Simulation summary

Task: estimate the r2SCAN+rVV10 result for the etch step (*O)2Si(CH3)2 + HCl(g) → (*O)SiCl(CH3)2 + *OH (HCl breaking the Si-O back bond) on a-SiO2 (4.1 Si-CH3/nm²) (reacting Si: initial d(Si-O) = 1.64, 1.65 Å, d(Si-C) = 1.84, 1.85 Å, 1.65 Å bond broken, 1.45 nm² supercell) (remark: one patch of a glass that a learned potential made; one site of one small amorphous model).
Answer: Si-Cl distance at the transition state (a bond that the reaction forms) 2.42 Å, O-H distance at the transition state (a bond that the reaction forms) 0.99 Å, chlorine–hydrogen separation in the transition state for the bond that breaks 2.01 Å and silicon–oxygen separation in the transition state for the bond that breaks 2.01 Å

Q: What does r2SCAN+rVV10 give for the etch step (*Si)SiH(OH)2 + HCl(g) → *SiH + SiHCl(OH)2(g) (HCl breaking the last Si-Si back bond) on Si(111), with one H on each top Si atom (1.15 nm² cell)?
A: The Si-Cl distance at the transition state (a bond that the reaction forms) is 2.78 Å, the Si-H distance at the transition state (a bond that the reaction forms) is 1.77 Å, the chlorine–hydrogen separation in the transition state for the bond that breaks is 1.77 Å, the scissile Si–Si bond length in the transition-state geometry is 2.66 Å and the TS imaginary frequency (lower bound) is 651 cm⁻¹.